Calculated properties

Cd5Se4Te (I-4m2), (100) surface, 8.9 Å film | revPBE | valence band maximum below the vacuum level: 5.41 eV
MoVS4 (P-6m2, hexagonal), neutral Vac_S defect (next to 3 Mo), 24-atom supercell | PBE+D3(BJ) | DOS within ~0.4 eV of E_F: 0.356 states/eV per atom | spin polarization near E_F: -18.72 % | net μ_spin per cell: 3.097 μ_B | maximum site-projected spin moment: 0.717 μ_B
GeSiO4(010) surface (Cmmm, orthorhombic), thickness t = 9.2 Å | PBEsol | electron affinity: 5.48 eV
Hf2Ta3C5 (R-3m, rhombohedral), O_C defect (site 2 of 3), doped with 20% oxygen | r2SCAN | lattice parameter a: 3.197 Å | unit-cell parameter c: 39.30 Å | average distance from the dopant site to its 6 nearest neighbors: 2.351 Å | ΔV/V (per-atom volumes): -0.074 %
NaInF4 (R-3m), (11-20) surface, 3.9 Å film | LDA | calculated E_g (direct): 4.790 eV
Sr3Ca2O5 (C2/m), neutral Ca-on-Sr antisite (site 2 of 2), 30-atom cell | LDA | mean radial shift ⟨Δr⟩ of the defect's first neighbours (negative if inward): -0.075 Å | greatest distance moved by any host atom: 0.078 Å
cubic SrTiO3 (Pm-3m), neutral Sr vacancy, 40-atom cell, from the pure elements | PET-OMat-S+D3(BJ) (machine-learned potential) | formation energy: 8.73 eV
GaSe, neutral V_Se defect in a sheet, 36-atom supercell | WC | electron affinity: 4.51 eV
IrGa3 (P42/mnm, tetragonal), Mn_Ir defect, doped with 25% manganese | PBEsol | lattice parameter a: 6.434 Å | unit-cell parameter c: 6.621 Å | average distance from the dopant site to its 8 nearest neighbors: 2.402 Å | ΔV/V (per-atom volumes): -2.097 %
Si4C3Ge (Pm, monoclinic), B_Si defect (next to 4 C), 1 of 16 replaced | PBE | DOS within ~0.4 eV of E_F: 0.085 states/eV per atom
BiSbSeTe2 (C2/m, monoclinic) | PET-OMAD-S+D3(BJ) (machine-learned potential) | polycrystalline shear modulus in the Voigt-Reuss-Hill approximation: 22.57 GPa | aggregate Young's modulus Y (VRH): 58.06 GPa
SiSe2 (Ibam, orthorhombic), neutral V_Se defect, supercell of 36 atoms, under silicon-rich conditions | r2SCAN (remark: doubtful: it includes the strain energy of another functional's geometry) | formation energy: 1.43 eV